## ZnAgTi₂ (P4/mmm)
DFT (r2SCAN) results
Ti 3d orbital occupancy per atom: 3.1
DOS-weighted average of E − EF over occupied Ti 3d states: -1.35 eV
Ag 4d orbital occupancy per atom: 9.7
DOS-weighted average of E − EF over occupied Ag 4d states: -5.30 eV
Zn 3d orbital occupancy per atom: 9.9
DOS-weighted average of E − EF over occupied Zn 3d states: -7.16 eV

## In3Sb (P63/mmc)
r2SCAN+rVV10 results
interband part of Im ε(ω) at a photon energy of 3 eV: 9.4
interband part of Im ε(ω) at a photon energy of 5 eV: 1.6

## Tl₃CdK₂ (Cm)
DFT (r2SCAN) results
average atomic basin volume of potassium from Bader analysis: 23.4 Å^3
average atomic basin volume of cadmium from Bader analysis: 34.8 Å^3
average atomic basin volume of thallium from Bader analysis: 39.9 Å^3

## Ba2(CN2)BrCl (Cm)
r2SCAN+rVV10 results
Ba 5p orbital occupancy per atom: 6.0
barium 5p band centre (filled states only, valence band top at zero): -11.36 eV
C 2p orbital occupancy per atom: 2.0
carbon 2p band centre (filled states only, valence band top at zero): -4.06 eV
N 2p orbital occupancy per atom: 4.2
nitrogen 2p band centre (filled states only, valence band top at zero): -2.30 eV

## CrP₅O₁₅ (P2₁/m)
r2SCAN+U+rVV10 shifted to the HSE06 gap results
electronic contribution to the dielectric constant: 3.76
birefringence Δn at long wavelengths: 0.649
Δn(589 nm): 1.747
E_onset (direct absorption, α = 1/μm): 1.51 eV
calculated onset–gap separation (E_onset − E_gap): 0.00 eV
E_onset (direct absorption, α = 10/μm): 1.53 eV

## Zn₃Rh₄V (Pmmm)
DFT (r2SCAN) results
average partial charge on vanadium by Bader partitioning: 1.29 e
average partial charge on rhodium by Bader partitioning: -0.64 e
average partial charge on zinc by Bader partitioning: 0.42 e

## NbW4Si10 (I4/mmm)
DFT (r2SCAN) results
plasma energy: 3.00 eV
RMS Fermi velocity: 5.73 ×10⁵ m/s
figure of merit ρ0λ: 32.4 ×10⁻¹⁶ Ω m²
lowest Drude plasma frequency: 2.17 eV
largest principal value of ωp: 3.34 eV
best-axis ρλ: 26.0 ×10⁻¹⁶ Ω m²

## BaAcFeO4 (I4mm)
hybrid DFT (HSE06) results
maximum absolute local magnetic moment on Fe (atomic-sphere integration): 3.96 μ_B
maximum absolute local magnetic moment on O (atomic-sphere integration): 0.12 μ_B

## CuBaS₂ (P4/nmm)
DFT (r2SCAN) results
plasma energy: 3.35 eV
RMS Fermi velocity: 4.85 ×10⁵ m/s
figure of merit ρ0λ: 23.5 ×10⁻¹⁶ Ω m²
lowest Drude plasma frequency: 1.40 eV
largest principal value of ωp: 3.98 eV
best-axis ρλ: 17.7 ×10⁻¹⁶ Ω m²

## SnAuTe (P2₁3)
r2SCAN+rVV10 results
interband part of Im ε(ω) at a photon energy of 0.5 eV: 69
interband part of Im ε(ω) at a photon energy of 0.75 eV: 61
interband part of Im ε(ω) at a photon energy of 1 eV: 22
interband part of Im ε(ω) at a photon energy of 1.25 eV: 21
interband part of Im ε(ω) at a photon energy of 1.5 eV: 27
interband part of Im ε(ω) at a photon energy of 2 eV: 28

## AuAsAt (P-1)
r2SCAN shifted to the HSE06 gap + spin-orbit coupling results
calculated onset–gap separation (E_onset − E_gap): 0.35 eV
E_onset (direct absorption, α = 10/μm): 1.39 eV
α at 589 nm (direct transitions only): 42 per μm
maximum theoretical PV efficiency for a 0.5-micrometer-thick absorber (direct absorption only): 17.6 %

## RbGeIO₆ (P312)
DFT (r2SCAN) results
bandgap (r2SCAN, SOC not included): 3.45 eV

## ordered TlI₀.₅Br₀.₅ (P4/mmm)
r2SCAN shifted to the HSE06 gap + spin-orbit coupling results
long-wavelength index of refraction: 2.37
electronic contribution to the dielectric constant: 5.64
RI at 589 nm: 2.63
birefringence Δn at long wavelengths: 0.009
Δn(589 nm): 0.025
E_onset (direct absorption, α = 1/μm): 2.33 eV
observed: TlI0.5Br0.5 (phase not stated): refractive index 2.567 (at 589 nm)

## RaTe₂ (C2/c)
r2SCAN+rVV10 results
electron effective mass m*: 0.17 mₑ

## K₃SnHF₈ (C2/c)
r2SCAN shifted to the HSE06 gap results
nc(589 nm): 1.38
refractive index at 589 nm for light polarized along b: 1.38
refractive index along the a axis at 589 nm: 1.40

## AuPt₃Ni₂ (P4/mmm)
DFT (r2SCAN) results
stiffness matrix element C11: 345 GPa
stiffness matrix element C12: 148 GPa
stiffness matrix element C13: 186 GPa
stiffness matrix element C33: 256 GPa
stiffness matrix element C44: 73.1 GPa
stiffness matrix element C66: 60.0 GPa